First-principles data

Within HSE06 on r2SCAN geometries, a Ga atom (bonded to 5 O; 2.34 Å from the defect) at interstitial H (charge -1; as a hydroxyl; nearest metals Ga at 2.3 Å, In at 2.5 Å, In at 2.5 Å, In at 2.8 Å and Ga at 3.1 Å) in amorphous indium-gallium oxide (1:2 In:Ga) (remark: such values missed their lab check; a learned potential made the glass; metals trap two of the electrons, and in HSE06 such forms are almost never as stable as charge +1; includes a lasting rearrangement of the glass) is found to have a ⁷¹Ga C_Q of 19.1 MHz.

Within r²SCAN, a Ga atom (bonded to 4 O; 3.65 Å from the defect) at an O vacancy with one H 2.5 Å away (charge -1; as H on metal; the missing O was bonded to 2 Ga and 2 Zn; the metals nearest to the vacant site are Zn at 1.6 Å, Ga at 2.1 Å, Ga at 2.2 Å, Zn at 2.4 Å and Ga at 3.6 Å) in amorphous gallium-zinc oxide (2:1 Ga:Zn) (remark: such values missed their lab check; a learned potential made the glass; metals trap two of the electrons) is found to have a ⁷¹Ga C_Q of -10.9 MHz and an asymmetry parameter η of the electric field gradient tensor of 0.44.

A Ga atom (bonded to 4 O; to 5 O without the defect; 2.90 Å from the defect) at interstitial H (charge -1; as H on metal; nearest metals In at 1.7 Å, Ga at 2.3 Å, Ga at 2.7 Å, Ga at 2.9 Å and Ga at 3.0 Å) in amorphous indium-gallium oxide (1:5 In:Ga) was studied in HSE06 on r2SCAN geometries (remark: such values missed their lab check; a learned potential made the glass; usually not the lowest form at this charge; includes a lasting rearrangement of the glass), where its ⁷¹Ga C_Q equals -17.2 MHz.

A Ga atom (neighbours O at 1.91, 1.93, 2.05, 2.10 and 2.12 Å; H at 1.76 Å; nearest metal Ga at 2.99 Å; 1.76 Å from the defect) at an O vacancy with one H 3.6 Å away (charge -1; as H on metal; the missing O was bonded to 2 In and 1 Ga; the metals nearest to the vacant site are Zn at 1.5 Å, In at 1.9 Å, Zn at 2.1 Å, Zn at 2.6 Å and Ga at 3.0 Å) in amorphous InGaZnO4 cooled from the melt at 270 K/ps was studied in HSE06 on r2SCAN geometries (remark: such values missed their lab check; a learned potential made the glass; metals trap two of the electrons, and in HSE06 such forms are almost never as stable as charge +1; includes a lasting rearrangement of the glass), where its ⁷¹Ga C_Q equals 17.5 MHz and its asymmetry parameter η of the electric field gradient tensor equals 0.50.

Within LAK on r2SCAN geometries, a Ga atom (bonded to 4 O; 3.83 Å from the defect) at an O vacancy with one H 2.2 Å away (charge -1; as H on metal; the missing O was bonded to 2 Ga and 1 Zn; the metals nearest to the vacant site are Ga at 1.6 Å, Ga at 1.7 Å, Zn at 2.4 Å, Ga at 3.0 Å and Ga at 3.1 Å) in amorphous gallium-zinc oxide (5:1 Ga:Zn) (remark: such values missed their lab check; a learned potential made the glass; metals trap two of the electrons) is found to have a ⁷¹Ga C_Q of 16.4 MHz.

A Ga atom (bonded to 4 O at 1.81 to 1.90 Å) in amorphous In-Ga-Zn oxide (In:Ga:Zn = 1:3:2) (defect-free, quenched sample 6) was studied in r²SCAN (remark: such values missed their lab check; a learned potential made the glass), where its ⁷¹Ga C_Q equals 22.7 MHz and its asymmetry parameter η of the electric field gradient tensor equals 0.43.

A Ga atom (bonded to 4 O; 2.89 Å from the defect) at interstitial H (charge +1; as a hydroxyl; nearest metals Zn at 2.3 Å, Ga at 2.6 Å, In at 2.6 Å, In at 2.7 Å and Ga at 2.9 Å) in a-In–Ga–Zn–O with cation ratio In:Ga:Zn = 2:3:1 was studied in HSE06 on r2SCAN geometries (remark: such values missed their lab check; a learned potential made the glass; the sign means little, as η is near 1), where its ⁷¹Ga C_Q equals 18.8 MHz.

A Ga atom (bonded to 5 O; 3.96 Å from the defect) at an O vacancy holding two H (charge +2; as one H on metal and a hydroxyl; the missing O was bonded to 1 In, 1 Ga and 1 Zn; nearest metals Ga at 2.0 Å, In at 2.2 Å, Zn at 2.2 Å, Ga at 3.2 Å and Ga at 3.8 Å) in a-In–Ga–Zn–O with cation ratio In:Ga:Zn = 1:4:1 was studied in LAK on r2SCAN geometries (remark: such values missed their lab check; a learned potential made the glass), where its ⁷¹Ga C_Q equals -13.9 MHz.

Within HSE06 on r2SCAN geometries, a Ga atom (bonded to 4 O; to 5 O without the defect; 3.00 Å from the defect) at interstitial H (charge -1; as a hydroxyl; nearest metals Ga at 2.4 Å, In at 2.7 Å, Ga at 2.8 Å, Ga at 3.0 Å and Ga at 3.0 Å) in a-In–Ga–Zn–O with cation ratio In:Ga:Zn = 3:2:1 (remark: such values missed their lab check; a learned potential made the glass; metals trap two of the electrons, and in HSE06 such forms are almost never as stable as charge +1) is found to have a ⁷¹Ga C_Q of 24.2 MHz.

A Ga atom (bonded to 4 O; 2.87 Å from the defect) at interstitial H (charge -1; as a hydroxyl; nearest metals In at 2.6 Å, In at 2.7 Å, In at 2.7 Å, In at 2.7 Å and In at 2.7 Å) in a-In–Ga–Zn–O with cation ratio In:Ga:Zn = 4:1:1 was studied in LAK on r2SCAN geometries (remark: such values missed their lab check; a learned potential made the glass; the structure isn't a minimum in HSE06; it may ionize in a larger cell; metals trap two of the electrons, and in HSE06 such forms are almost never as stable as charge +1), where its ⁷¹Ga C_Q equals 8.9 MHz.

A Ga atom (bonded to 4 O; 3.23 Å from the defect) at an O vacancy with one H 3.0 Å away (charge -1; as H on metal; the missing O was bonded to 3 Ga; the metals nearest to the vacant site are Ga at 1.5 Å, Ga at 1.8 Å, Ga at 2.3 Å, Ga at 3.2 Å and Ga at 3.5 Å) in glassy Ga2O3 was studied in HSE06 on r2SCAN geometries (remark: such values missed their lab check; a learned potential made the glass; metals trap two of the electrons), where its ⁷¹Ga C_Q equals -19.0 MHz.

Within HSE06 on r2SCAN geometries, a Ga atom (neighbours O at 1.79, 1.85, 1.85 and 2.00 Å; nearest metal Ga at 2.84 Å; 3.05 Å from the defect) at an O vacancy (charge +2; the missing O was bonded to 1 In and 2 Ga; nearest metals Ga at 2.0 Å, In at 2.4 Å, Ga at 3.0 Å, Ga at 3.1 Å and Ga at 3.2 Å) in a-In–Ga–Zn–O with cation ratio In:Ga:Zn = 1:2:1 (remark: such values missed their lab check; a learned potential made the glass) is found to have a ⁷¹Ga C_Q of 33.8 MHz and an asymmetry parameter η of the electric field gradient tensor of 0.63.